{"formula": "Sc2Se", "sg": "Pnma", "case": "(100)-oriented surface, 7.2 Å film", "xc": "r²SCAN", "γ_surf [J m⁻²]": 0.90}
{"formula": "Cu2GeS2Se", "sg": "Imm2", "case": "(010) surface, 5.6 Å film", "xc": "HISS", "computed band-gap energy [eV]": 1.43}
{"formula": "BaSrHfS4", "sg": "P21/m", "xc": "HSE", "formation energy per atom [eV atom⁻¹]": -2.02}
{"formula": "YRuGa5", "sg": "P4/mmm", "case": "neutral antisite ruthenium on the yttrium sublattice, 28-atom cell", "xc": "r²SCAN", "mean outward relaxation of the nearest neighbours around the defect [Å]": -0.103, "maximum displacement of a host atom from its unrelaxed position [Å]": 0.109}
{"formula": "Ba3Al2GeSi", "sg": "Imm2", "xc": "PET-MAD-S 1.6 (machine-learned potential)", "formation energy per atom [eV atom⁻¹]": -0.54}
{"formula": "ordered CdS0.8Se0.2", "sg": "R-3m", "case": "(11-20)-oriented surface, 3.8 Å film", "xc": "GGA-PBEsol", "valence band maximum below the vacuum level [eV]": 5.34}
{"formula": "ScHfCu", "sg": "P4/nmm", "xc": "HSE12s", "DOS near EF (about ±0.2 eV) [states/eV per atom]": 0.750}
{"formula": "CaCu4In8", "sg": "C2/m", "case": "neutral antisite copper on the indium sublattice (10-fold site), 26-atom cell, from the pure elements", "xc": "GGA-PBEsol", "formation energy E_f [eV]": -0.41}
{"formula": "IrRhZnAl", "sg": "F-43m", "xc": "PET-OMAD-S (machine-learned potential)", "Voigt–Reuss–Hill shear modulus [GPa]": 100.3, "Young's modulus (Voigt–Reuss–Hill average) [GPa]": 259.3, "second-order elastic constant C11 [GPa]": 311.4, "second-order elastic constant C12 [GPa]": 157.5, "second-order elastic constant C44 [GPa]": 119.7, "Hill-averaged Poisson ratio": 0.293}
{"formula": "Sr3Sn5", "sg": "Cmcm", "case": "substitutional indium on the tin site (11-fold site), 1 in 20", "xc": "TM", "remark": "doubtful: it includes the strain energy of another functional's geometry", "substitution energy [eV]": 0.40}
{"formula": "Mg3Y3Ir2Au", "case": "slab cut parallel to the (10-10) plane, about 13 Å thick (on the ordered crystal's own axes)", "xc": "r²SCAN", "DOS near EF (about ±0.2 eV) [states/eV per atom]": 0.602}
{"formula": "KCNS", "case": "slab cut parallel to the (010) plane, about 13 Å thick, with Se for the outermost S", "xc": "MS2", "valence band maximum below the vacuum level [eV]": 6.06}
{"formula": "MoCr8", "case": "slab cut parallel to the (101) plane, about 8 Å thick ({310} on the underlying cubic axes)", "xc": "GGA-PBEsol", "computed band-gap energy [eV]": 0.00}
{"formula": "okayamalite (Ca2B2SiO7)", "case": "(100)-oriented surface, 10.6 Å film", "xc": "GGA-PBEsol", "E_vac − E_CBM [eV]": 1.28}
{"formula": "UPtAl", "sg": "P-62m", "case": "neutral platinum-site vacancy (next to 3 Al and 6 U), 27-atom cell", "xc": "r²SCAN", "DOS near EF (about ±0.4 eV) [states/eV per atom]": 0.964, "spin polarisation near the Fermi level [%]": 29.59, "net spin magnetisation per cell [μB]": 15.83, "largest on-site spin moment [μB]": 1.991}
{"formula": "MnPdNiAu", "sg": "I-4m2", "case": "substitutional lithium on the nickel site, 1 in 8", "xc": "r²SCAN", "remark": "doubtful", "unit-cell edge length a [Å]": 3.923, "lattice parameter c [Å]": 7.498, "average distance from the impurity site to the 12 nearest atoms [Å]": 2.754, "change in cell volume per atom [%]": 0.397}
{"formula": "Y2Rh2Zn", "sg": "Immm", "case": "(010)-oriented surface, 11.6 Å film", "xc": "GGA-PBEsol", "γ_surf [J m⁻²]": 1.63}
{"formula": "Ti2Pt3Zn2", "sg": "R-3m", "case": "(0001)-oriented surface, 6.6 Å film", "xc": "r2SCAN+SOC", "γ_surf [J m⁻²]": 1.03}
{"formula": "Mg3YPd4", "sg": "P4/mmm", "case": "substitutional scandium on the yttrium site, 1 in 4", "xc": "r²SCAN", "DOS near EF (about ±0.4 eV) [states/eV per atom]": 0.385}
{"formula": "CuAl2O4", "sg": "Fd-3m", "case": "neutral copper-site vacancy, 28-atom cell", "xc": "GGA-PBEsol", "DOS near EF (about ±0.4 eV) [states/eV per atom]": 0.467, "spin polarisation near the Fermi level [%]": -72.86, "net spin magnetisation per cell [μB]": 5, "largest on-site spin moment [μB]": 0.772}
{"formula": "Hf4C3", "sg": "R-3m", "case": "(11-20) surface, 8.2 Å film", "xc": "GGA-PBEsol", "computed band-gap energy [eV]": 0.00}
{"formula": "ordered CdSe0.5Te0.5", "sg": "I-42d", "case": "(110)-oriented surface, 6.7 Å film", "xc": "PET-MAD-S 1.6 (machine-learned potential)", "γ_surf [J m⁻²]": 0.35}
{"formula": "CsCl-type AlY", "case": "(110)-oriented surface, 7.6 Å film", "xc": "GGA-PBEsol", "γ_surf [J m⁻²]": 1.32}
{"formula": "La3NdTe4Cl4", "sg": "I4mm", "xc": "PET-OMat-S (machine-learned potential)", "atomic volume [Å3/atom]": 28.5}
{"formula": "Fr2Na3Br5", "sg": "C2/m", "case": "(010)-oriented surface, 4.7 Å film", "xc": "HSE", "E_vac − E_CBM [eV]": 1.31}
{"formula": "NbP2", "sg": "C2/m", "case": "(010)-oriented surface, 9.7 Å film", "xc": "vdW-DF3-opt2", "remark": "doubtful", "electron work function [eV]": 4.75}
{"formula": "BaAu2BiSb", "sg": "P4/nmm", "case": "(100) surface, 9.9 Å film", "xc": "GGA-PBEsol", "DOS near EF (about ±0.2 eV) [states/eV per atom]": 0.424}
{"formula": "Ru3Pt5", "sg": "P4/mmm", "case": "(110) surface, 5.8 Å film", "xc": "DFT-LDA", "remark": "doubtful: it includes the strain energy of another functional's geometry", "γ_surf [J m⁻²]": 3.02}
{"formula": "ordered In0.625Ga0.375P0.5As0.5", "sg": "R3m", "case": "substitutional silicon on the phosphorus site (site 3 of 4), 1 in 12", "xc": "HSE", "substitution energy [eV]": 2.12}
{"formula": "Ca5Zn4Ga", "sg": "P4/mmm", "xc": "r²SCAN", "atomic volume [Å3/atom]": 24.4}
{"formula": "Pd8Zn3", "sg": "C2/m", "xc": "r²SCAN", "atomic volume [Å3/atom]": 14.6}
{"formula": "ordered AgInS0.5Se1.5", "sg": "C2", "xc": "TM", "remark": "doubtful: this method may have relaxed the cell to another structure than the given one", "effective mass of electrons [m₀]": 0.12}